the study of a defect (r2SCAN, against HSE06's band edges) predicts that H(i) in N3TaZr (Pnma, #62) has a defect formation energy E_f (E_F at midgap, most favorable chemical potentials) of 0.55 eV. the study of a defect (r2SCAN, against HSE06's band edges) predicts that K(Pb) in rhombohedral lead scandium niobate (R3, #146) has a defect formation energy E_f (E_F at midgap, most favorable chemical potentials) of -0.27 eV. the study of a defect (r2SCAN+rVV10, against HSE06's band edges) predicts that H(i) in SnTe3Th (Pnma, #62) has a defect formation energy E_f (E_F at midgap, most favorable chemical potentials) of 1.05 eV. the study of a defect (r2SCAN+rVV10, against HSE06's band edges) predicts that H(i) in Se12Te17 (P1, #1) has a defect formation energy E_f (E_F at midgap, most favorable chemical potentials) of 0.40 eV. the study of a defect (r2SCAN, against HSE06's band edges) predicts that H(i) in columbite calcium metaniobate has a defect formation energy E_f (E_F at midgap, most favorable chemical potentials) of 0.22 eV. the study of a defect (r2SCAN+rVV10, against HSE06's band edges) gives H(i) in IrSiTe3 (R-3, #148) a defect formation energy E_f (E_F at midgap, most favorable chemical potentials) of 1.39 eV. the study of a defect (r2SCAN, against HSE06's band edges) predicts that interstitial Ni in Sb2O3 (Pccn) has a defect formation energy E_f (E_F at midgap, most favorable chemical potentials) of 1.64 eV and a formation energy of interstitial Ni at mid-gap, referenced to elemental Ni of 1.34 eV. the study of a defect (r2SCAN+rVV10, against HSE06's band edges) predicts that H(i) in magnesium silicon phosphide (Pna2_1, #33) has a defect formation energy E_f (E_F at midgap, most favorable chemical potentials) of 1.47 eV. the study of a defect (r2SCAN, against HSE06's band edges) predicts that P(S) in trechmannite AgAsS2 has a defect formation energy E_f (E_F at midgap, most favorable chemical potentials) of 1.58 eV. the study of a defect (r2SCAN, against HSE06's band edges) predicts that O on N's site in BeGeN2 (Pna21) has a defect formation energy E_f (E_F at midgap, most favorable chemical potentials) of 1.98 eV. the study of a defect (r2SCAN, against HSE06's band edges, with one trapped carrier's self-interaction removed) predicts that N on O's site in Cs6CaV2O8Te (P-3m1) has a defect formation energy E_f (E_F at midgap, most favorable chemical potentials) of 1.31 eV. the study of a defect (r2SCAN+rVV10, against HSE06's band edges) gives H(i) in BeHgTe2 (P-4m2, #115) a defect formation energy E_f (E_F at midgap, most favorable chemical potentials) of 1.90 eV.